Within RPBE//rev-vdW-DF2, Rh(PF3)2* → Rh(PF3)* + PF3* on Rh(100) (remark: a ligand is bound by another atom than usual; an earlier saddle may be higher; the top lies below the separated reactants or products) is found to have an activation barrier from the adsorbed reactant of -0.16 eV.